| crystal | space group | theory | density of states within about 0.4 eV of the Fermi level [states/eV per atom] |
|---|---|---|---|
| Au4SrBa | C2/m | r2SCAN | 0.341 |